DFT results

Nb2VC2 (C2/m) by r²SCAN → volume per atom 12.2 Å3/atom